Computed values

With DFT (r2SCAN), we obtain for the complex formed by a missing lanthanum atom and a nitrogen-for-oxygen substitution in rhombohedral LaAlO3 (in its lowest form at each charge) (remark: rough, as the host's stress is far from linear; its two charges lie on unlike sites or axes; not checked against measurements) a ∂(ε(+1/-3) − E_VBM)/∂P of 0 meV/GPa and a pressure coefficient of the (+1/-3) transition level relative to the conduction band, as depth below the CBM of -5 meV/GPa.
With hybrid DFT (HSE06), we obtain for a gallium antisite on the antimony site in GaSb-I (in its lowest form at each charge) (remark: the spin is unsure; energies and stresses disagree on it; not checked against measurements) a ∂(ε(0/-1) − E_VBM)/∂P of -45 meV/GPa and a pressure coefficient of the (0/-1) transition level relative to the conduction band, as depth below the CBM of 198 meV/GPa.
With hybrid DFT (HSE06), we obtain for the complex formed by a missing gallium atom and a magnesium-for-gallium substitution in zinc-blende GaP (F-43m, cubic) (in its lowest form at each charge) (remark: the pair may not be bound; an unsure charge correction; not checked against measurements) a ∂(ε(-3/-4) − E_VBM)/∂P of 17 meV/GPa and a pressure coefficient of the (-3/-4) transition level relative to the conduction band, as depth below the CBM of -37 meV/GPa.
Calculations on Hf on Si's site next to Hf on Si's site in alpha-quartz SiO2 (P3221) (in its lowest form at each charge) with hybrid DFT (HSE06) (remark: the pair may not be bound; depends on the cell's size; not checked against measurements) yield a ∂(ε(+1/0) − E_VBM)/∂P of 153 meV/GPa and a pressure coefficient of the (+1/0) transition level relative to the conduction band, as depth below the CBM of -48 meV/GPa.